First-principles data

r2SCAN + harmonic transition-state theory predicts that O vacancy in the vicinity of the a-In$_3$GaZn$_2$O$_8$/a-Al$_2$O$_3$ interface (2.1 Å into the amorphous Al2O3 from interface 2, total charge +2, reaction: H in the O vacancy + H on a nearby anion → the vacancy + H2) (remark: one path at one site in one model; only H's modes are counted; no tunnelling; not checked against measurements) has a hydrogen-to-deuterium isotope effect on the backward reaction rate at 125 °C of 1.3 and a hydrogen-to-deuterium isotope effect on the backward reaction rate at 400 °C of 1.5.
r2SCAN + harmonic transition-state theory gives V_O near the a-SiO$_2$/a-InGaZnO$_4$ interface, model 2 (0.5 Å into the amorphous SiO2 from interface 2, total charge +1, reaction: H in the O vacancy → the vacancy + H on a nearby anion) (remark: one path at one site in one model; the products have a lower arrangement; the end differs between HSE06 and r2SCAN; only H's modes are counted, with one too many at the saddle; no tunnelling; not checked against measurements) a hydrogen-to-deuterium isotope effect on the backward reaction rate at 125 °C of 2.3 and a hydrogen-to-deuterium isotope effect on the backward reaction rate at 400 °C of 1.6.
r2SCAN + harmonic transition-state theory predicts that O vacancy in the vicinity of the a-InGaZnO$_4$/a-HfO$_2$ interface (0.1 Å into the amorphous InGaZnO4 from interface 2, total charge 0, reaction: the O vacancy + H2 → 2 H on its cations) (remark: one path at one site in one model; only H's modes are counted, with one too many at the saddle; no tunnelling; not checked against measurements) has a hydrogen-to-deuterium isotope effect on the backward reaction rate at 125 °C of 1.2 and a hydrogen-to-deuterium isotope effect on the backward reaction rate at 400 °C of 1.1.
r2SCAN + harmonic transition-state theory predicts that a Si dangling bond (backed by three Si, a model of the Pb1 centre) near the interface of interface between Si$_4$O$_5$N$_2$ and Si(001) (1.0 Å into the Si from interface 2, total charge 0, reaction: Si-H → bare Si + H in a nearby bond) (remark: one path at one site in one model; the products have a lower arrangement; only H's modes are counted; no tunnelling; the same calculation in HSE06 missed its lab check) has a hydrogen-to-deuterium isotope effect on the backward reaction rate at 125 °C of 2.0 and a hydrogen-to-deuterium isotope effect on the backward reaction rate at 400 °C of 1.6.
r2SCAN + harmonic transition-state theory predicts that non-defect Ga-O bond near the interface of a-InGaZn$_4$O$_7$ covered by a-Al$_2$O$_3$ (0.3 Å into the amorphous InGaZn4O7 from interface 1, total charge 0, reaction: Ga-O + H2 → Ga-H + H-O) (remark: one path at one site in one model; an end point may not be fully relaxed; the products have a lower arrangement; only H's modes are counted; no tunnelling; not checked against measurements) has a hydrogen-to-deuterium isotope effect on the backward reaction rate at 125 °C of 3.5 and a hydrogen-to-deuterium isotope effect on the backward reaction rate at 400 °C of 2.4.
r2SCAN + harmonic transition-state theory gives a near-interface Si dangling bond with two C and one N back-bonds at nitrided SiO2 on 4H-SiC(11-20) (0.6 Å into the 4H-SiC from interface 2, total charge 0, reaction: Si• + H2O → Si-OH + H) (remark: one path at one site in one model; the bonds that change differ from those named; an end point may not be fully relaxed; only H's modes are counted; no tunnelling; not checked against measurements) a hydrogen-to-deuterium isotope effect on the backward reaction rate at 125 °C of 0.9 and a hydrogen-to-deuterium isotope effect on the backward reaction rate at 400 °C of 1.2.
r2SCAN + harmonic transition-state theory predicts that a Si dangling bond (Si₂O back-bonds) near the interface of SiO$_2$ with Si$_{0.75}$Ge$_{0.25}$(001) strained to the Si lattice (0.7 Å into the Si0.75Ge0.25 from interface 2, total charge 0, reaction: Si-H + HF → Si-F + H2) (remark: one path at one site in one model; an end point may not be fully relaxed; the products have a lower arrangement; only H's modes are counted; no tunnelling; not checked against measurements) has a hydrogen-to-deuterium isotope effect on the backward reaction rate at 125 °C of 2.2 and a hydrogen-to-deuterium isotope effect on the backward reaction rate at 400 °C of 2.0.
r2SCAN + harmonic transition-state theory predicts that V_O near the interface of an amorphous Al$_2$O$_3$ layer on bixbyite In$_2$O$_3$(001) (2.4 Å into the bixbyite In2O3 from interface 1, total charge +1, reaction: H in the O vacancy → the vacancy + H on a nearby anion) (remark: one path at one site in one model; the products have a lower arrangement; only H's modes are counted; no tunnelling; not checked against measurements) has a hydrogen-to-deuterium isotope effect on the backward reaction rate at 125 °C of 4.6 and a hydrogen-to-deuterium isotope effect on the backward reaction rate at 400 °C of 2.5.
r2SCAN + harmonic transition-state theory predicts that a missing O atom near the interface of Al$_2$O$_3$ on In$_{0.5}$Ga$_{0.5}$As(001) terminated by cations (2.0 Å into the amorphous Al2O3 from interface 1, the upper cation-terminated (001) face of In0.5Ga0.5As against Al2O3, total charge +1, reaction: H in the O vacancy → the vacancy + H on a nearby anion) (remark: one path at one site in one model; the products have a lower arrangement; only H's modes are counted; no tunnelling; not checked against measurements) has a hydrogen-to-deuterium isotope effect on the backward reaction rate at 125 °C of 3.5 and a hydrogen-to-deuterium isotope effect on the backward reaction rate at 400 °C of 2.2.
r2SCAN + harmonic transition-state theory predicts that germanium dangling bond with two Ge neighbors and one O neighbor, near the interface between Ge(001) and Al$_2$O$_3$ (0.3 Å into the Ge from interface 2, the lower (001) face of Ge against Al2O3, total charge 0, reaction: Ge• + H2 → Ge-H + H) (remark: one path at one site in one model; the released atom ends up bonded, not free; an end point may not be fully relaxed; more than one step, with one saddle converged; only H's modes are counted, with one too many at the saddle; no tunnelling; not checked against measurements) has a hydrogen-to-deuterium isotope effect on the backward reaction rate at 125 °C of 1.6 and a hydrogen-to-deuterium isotope effect on the backward reaction rate at 400 °C of 1.2.
r2SCAN + harmonic transition-state theory gives O vacancy in the vicinity of the a-InGaZnO$_4$/a-Al$_2$O$_3$ interface (6.4 Å into the amorphous InGaZnO4 from interface 1, total charge 0, reaction: the O vacancy + H2 → 2 H on its cations) (remark: one path at one site in one model; an end point may not be fully relaxed; more than one step, with one saddle converged; the path dips below its end; only H's modes are counted, with one too many at the saddle; no tunnelling; not checked against measurements) a hydrogen-to-deuterium isotope effect on the backward reaction rate at 125 °C of 1.5 and a hydrogen-to-deuterium isotope effect on the backward reaction rate at 400 °C of 1.2.
r2SCAN + harmonic transition-state theory predicts that a Ge dangling bond (backed by two Si and one Ge) near the interface of SiO2 on relaxed Si0.5Ge0.5(001) (0.9 Å into the Si0.5Ge0.5 from interface 1, total charge +1, reaction: Ge-H + H on an anion → bare Ge + H2) (remark: one path at one site in one model; only H's modes are counted; no tunnelling; the same calculation in HSE06 missed its lab check) has a hydrogen-to-deuterium isotope effect on the backward reaction rate at 125 °C of 2.1 and a hydrogen-to-deuterium isotope effect on the backward reaction rate at 400 °C of 2.0.